Calculated properties

Compound  Space group  Case  Functional  one-dimensional root mean square displacement of barium atoms at 298 K (PBEsol) [Å]
BaBeSi2Te6  P1, No. 1  element: Ba  PBEsol, harmonic  0.178
BaMg2Sb2  I4/mmm  element: Ba  PBEsol, harmonic  0.149